DFT results

Task: estimate the rev-vdW-DF2 result for a sheet of W2MoS3Se3 (Cm) (2 layers) (remark: doubtful).
Answer: ionization potential 5.51 eV

Q: What does r2SCAN meta-GGA give for a 4H-Ge(10-10) slab (10.4 Å thick hydrogen-passivated film)?
A: The ionization potential is 4.47 eV.

Task: estimate the DFT-LDA result for a nanosheet of BiSb5Se2Te7 (Cm, monoclinic) (2L) (remark: doubtful).
Answer: ionization potential 5.06 eV

Task: estimate the r2SCAN meta-GGA result for a TlScS2(11-20) slab (P63/mmc, hexagonal) (5.7 Å thin film).
Answer: ionization potential 4.60 eV

Task: estimate the r2SCAN meta-GGA result for a substitutional Sb dopant in a sheet of P (Sb doping level: 5.56%) (remark: doubtful).
Answer: ionization potential 6.32 eV

Q: What does DFT (PBEsol) give for an Al2B3N5(100) slab (C2, monoclinic) (12.5 Å thin film)?
A: The ionization potential is 5.67 eV.

Q: What does vdW-DF give for an ordered Mg0.5Cd0.5S(11-20) slab (R3m, rhombohedral) (4.1 Å thin film)?
A: The ionization potential is 6.33 eV.

Q: What does DFT (PBE) give for a sheet of SnPtS4?
A: The ionization potential is 6.05 eV.

Q: What does DFT (PBEsol) give for a chalcopyrite GaCuSe2(110) slab (5.9 Å thin film)?
A: The ionization potential is 5.33 eV.

Q: What does DFT (PBEsol) give for a (0001) thin film of Si3N4 (around 7 Å in thickness)?
A: The ionization potential is 5.82 eV.

Task: estimate the r2SCAN meta-GGA result for an ordered AlAs0.5Sb0.5(11-20) slab (P3m1, trigonal) (12.5 Å thin film).
Answer: ionization potential 5.13 eV

Task: estimate the PBEsol+D3(BJ) result for a nanosheet of SnGeS2Se2 (C2/m, monoclinic) (2L).
Answer: ionization potential 5.66 eV

Q: What does DFT-LDA give for an ordered Ga0.5Al0.5N(11-20) slab (P3m1, trigonal) (7.9 Å thin film)?
A: The ionization potential is 5.98 eV.

Q: What does DFT (PBEsol) give for an ordered Mg0.5Zn0.5O(001) slab (I41/amd, tetragonal) (6.4 Å thin film)?
A: The ionization potential is 4.52 eV.

Task: estimate the DFT-LDA result for a LuLa3O6(010) slab (Cm, monoclinic) (5.8 Å thin film) (remark: doubtful: the cell's symmetry or starting geometry may have kept it from a lower structure).
Answer: ionization potential 4.11 eV

In experiments on BaO (Fm-3m), the ionisation energy is 5 eV (photoemission threshold).
Q: What does SCAN give for a rock salt BaO(001) slab (Fm-3m, cubic) (11.0 Å thin film)?
A: The ionization potential is 3.19 eV.